## wurtzite GaN with As on 2.08% of the anion sites, stress-free, Ga48N47As cell, uniform polarization reversal through the layered hexagonal structure
LDA results
remark: the same calculation in r2SCAN+rVV10 missed its lab check; real films switch at far lower fields
forward-switching intrinsic E_c, from the steepest gradient of the energy–polarization path: 39.1 MV/cm
intrinsic coercive field for backward switching, from the steepest slope of the energy path: 39.3 MV/cm

## Co [P63/mmc], cleavage through a sheet of V on Co sites in the (0001) plane, 4.78 V per nm² or 1 per 4 primitive cells of the plane, neutral cell, cut between atomic planes 1.98 Å apart
PBEsol results
normal traction T_n at rigid opening δ = 0.57 Å: 36.6 GPa